Computed values

[PBEsol on HSE06 geometries] tetragonal strontium titanate, complex of interstitial H and a vacancy on the Sr sublattice (H_i–V_Sr), charge 0, spin 1/2, about C1 symmetry, nucleus: O with 2 Ti at 1.88 to 1.98 Å and 3 Sr at 2.70 to 2.78 Å, 2.76 Å from the atom with the most spin (remark: this charge is never the stable one; some of the distortion may be the host's own; the sign means little, as η is near 1): ¹⁷O CQ = -0.83 MHz
[CCSD(T)//ωB97X-D3(BJ)] gas-phase dissociative ionization e⁻ + BMe2F → BMeF + CH3⁺ + 2 e⁻ (remark: not checked against measurements): thermodynamic threshold energy at 0 K = 14.31 eV
[DD-r2SCAN] diamond cubic silicon [Fd-3m, No. 227], complex of interstitial O and a Se substitutional (O_i–Se_Si), N↑ − N↓ equivalent to 1 μB at q = +1 and 0 μB at q = 0: configuration coordinate displacement ΔQ for the +1/0 transition = 0.47 amu^½ Å, maximum ionic displacement between the +1 and 0 charge states = 0.03 angstrom
[PBE0-D3(BJ)//ωB97X-D3(BJ)] gas-phase ion-pair formation e⁻ + SnMe2I → SnMeI⁺ + CH3⁻ + e⁻ (remark: not checked against measurements): thermodynamic threshold energy at 0 K = 9.64 eV